Calculations on CdTe (space group F-43m) doped with 4.5×10²⁰ cm⁻³ Sb occupying 3.12% of the Te sublattice (neutral dopants in a periodic supercell, lattice constants fixed at the undoped r2SCAN+rVV10 values, without SOC) with LAK on r²SCAN geometries (remark: the same calculation in HSE06 missed its lab check) yield a calculated change in the band gap on doping (between the host-like band edges) of -0.099 eV.
With TASK on r²SCAN geometries, we obtain for SiGe (F-43m) with Zn on 6.25% of the Si sites (1.5×10²¹ cm⁻³) (ordered alloy, periodic array of neutral dopants, at the undoped r2SCAN lattice, no spin-orbit coupling) (remark: the same calculation in HSE06 missed its lab check) a calculated change in the band gap on doping (between the host-like band edges) of -0.249 eV.
With LAK on r²SCAN geometries, we obtain for Ti_Ga-doped α-Ga2O3 (R-3c) at 6.25% Ga-site occupancy (2.6×10^21 cm^-3) (periodic neutral dopants, r2SCAN lattice of the undoped material, dopant site symmetry 1, SOC not included) (remark: not checked against measurements; another form is close in energy, and other methods may prefer it; other states lie between the host-like edges) a calculated change in the band gap on doping (between the host-like band edges) of 0.258 eV.
Calculations on Si3Ge:Pb (P-4m2, [Pb] = 3.8×10²⁰ cm⁻³, 1.04% of Si sites) (chemically ordered alloy, neutral supercell dopants, site coordinated by 2 Si + 2 Ge, host r2SCAN lattice constants, mm2 site symmetry, SOC neglected) with DFT (r2SCAN) (remark: the same calculation in HSE06 missed its lab check; another form is close in energy, and other methods may prefer it) yield a calculated change in the band gap on doping (between the host-like band edges) of -0.033 eV.